First-principles data

| Crystal | System | Functional | Remark | Result |
|---|---|---|---|---|
| amorphous InGaZnO4 | O atom (bonded to 1 In and 2 Ga; 3.17 Å from the defect) at interstitial H (charge +1; as a hydroxyl; nearest metals In at 2.6 Å, In at 2.7 Å, Ga at 3.0 Å, Ga at 3.0 Å and Zn at 3.4 Å) | LAK on r2SCAN geometries | such values missed their lab check; a learned potential made the glass | C_Q (e²qQ/h) of ¹⁷O 5.71 MHz |
| amorphous In-Ga oxide (In:Ga = 3:1) | O atom (bonded to 3 In and 1 Ga; 3.33 Å from the defect) at an O vacancy holding one H (charge +1; as H on metal; the missing O was bonded to 3 In and 1 Ga; nearest metals In at 2.0 Å, In at 2.2 Å, In at 2.3 Å, Ga at 2.9 Å and In at 3.7 Å) | HSE06 on r2SCAN geometries | such values missed their lab check; a learned potential made the glass; the sign means little, as η is near 1 | C_Q (e²qQ/h) of ¹⁷O 1.73 MHz |
| SiCl2/Rh(111) adsorption system | - | RPBE//rev-vdW-DF2 | the same calculation in rev-vdW-DF2 missed its lab check on binding energies | Gibbs adsorption energy within the harmonic approximation at 200 °C and 10 Pa -1.22 eV; Gibbs adsorption energy within the harmonic approximation at 300 °C and 10 Pa -0.96 eV; Gibbs adsorption energy within the harmonic approximation at 400 °C and 10 Pa -0.71 eV |
| (10-10) surface of AlN with one NH2 group bonded to each outermost aluminum and one hydrogen atom to each outermost nitrogen | band of the rock of CH3 bonded to C (mixed with the rock of CH3 bonded to N; the highest in wavenumber of 3 such; 3 modes per cell) at the reacting site after the step N-H* + Hf(NEtMe)4 → N-Hf(NEtMe)3* + HNEtMe, simulation cell of 0.9 nm² | DFT-PBEsol | not checked against measurements; the product may have lower forms; rough, from few k-points | absolute IR intensity A per cell (E ∥ surface, both directions summed) 84 km/mol |